First-principles data

When Fr2MgF4 in I4/mmm is calculated with r2SCAN, the r2SCAN gap without the coupling is 6.47 eV.
We ran r2SCAN+rVV10 on C7H13Cl3HgN2 in Cc and found that its electron mass (at 4° from c) is 1.6 m_e, its electron mass (at 4° from the normal to the bc plane) is 3.8 m_e and its electron mass (along b) is 4.1 m_e.
We ran r2SCAN on Gd2Ni3Si5 in Ibam and found that its states at the Fermi level is 0.25 per eV per atom.
When Cs2Fe2O(PO4)2 in P-1 is calculated with r2SCAN+U, the mean Bader charge (Cs) is 0.91 e, the mean Bader charge (Fe) is 1.89 e, the mean Bader charge (P) is 3.86 e and the mean Bader charge (O) is -1.48 e.
We ran r2SCAN on CoNiIrGa in F-43m and found that its absorption of a small sphere in water (400 to 700 nm) is 17 μm²/μm³ and its absorption of a small sphere in water (700 to 1350 nm) is 4.2 μm²/μm³.
When La2Zn2Si3 in Cmcm is calculated with r2SCAN, the mean Bader charge (La) is 1.38 e, the mean Bader charge (Zn) is -0.09 e and the mean Bader charge (Si) is -0.86 e.
We ran r2SCAN+rVV10 on Rb3Sc3CrTe8 in R-3m and found that its nearest neighbours (Cr–Te) is 2.81 Å, its nearest neighbours (Sc–Te) is 2.92 Å and its nearest neighbours (Rb–Te) is 3.58 Å.
When K2CdZn2S4 in C2/m is calculated with r2SCAN, the mean Bader basin volume (K) is 21.3 Å³, the mean Bader basin volume (Cd) is 17.4 Å³, the mean Bader basin volume (Zn) is 12.8 Å³ and the mean Bader basin volume (S) is 30.6 Å³.
We ran r2SCAN+rVV10 on SrCdInBr5 in C2/c and found that its energy above hull is 89 meV/atom, its cohesive energy is 3.07 eV/atom and its density is 4.08 g/cm³.
We ran r2SCAN shifted to the HSE06 gap on K2Li4SbP in Pmm2 and found that its refractive index at long wavelengths is 2.41, its electronic permittivity is 5.82, its refractive index at 589 nm is 2.84, its birefringence at long wavelengths is 0.057, its birefringence at 589 nm is 0.281 and its onset of direct absorption at 1 per μm is 2.10 eV.
We ran r2SCAN+U shifted to the HSE06 gap on tavorite-type lithium nickel fluorosulfate and found that its refractive index at long wavelengths is 1.62, its electronic permittivity is 2.63, its refractive index at 589 nm is 1.64, its birefringence at long wavelengths is 0.022, its birefringence at 589 nm is 0.023 and its Abbe number is 69.
We ran r2SCAN+rVV10 on C8H2CrN2O5 in C2/c and found that its electrons per atom (filled shells, Cr 3d) is 5.4, its band centre from the valence band top (filled shells, Cr 3d) is -1.78 eV, its electrons per atom (filled shells, C 2p) is 2.2, its band centre from the valence band top (filled shells, C 2p) is -5.48 eV, its electrons per atom (filled shells, O 2p) is 4.4 and its band centre from the valence band top (filled shells, O 2p) is -6.18 eV.